{"compound": "bare monoclinic HfO2(-111)", "system": "surface Hf atom (bonded to 6 O, and to F of the adsorbate; 1.2 Å below the adsorbate-free surface's top heavy atom) beside intact adsorbed hexafluorobutadiene, coverage 0.76 per nm²", "method": "r2SCAN ΔSCF on r2SCAN+rVV10 geometries", "remark": "its lab check passed, but had no case like this; at best metastable, as a reacted form is lower; less sure for a transition metal in a compound", "Hf 4f7/2 binding energy shift relative to the substrate peak [eV]": 0.32, "initial-state contribution to the Hf 4f7/2 core-level shift relative to the substrate peak [eV]": 0.23, "Hf 4f7/2 core-level shift from the substrate line (final-state part only) [eV]": 0.09}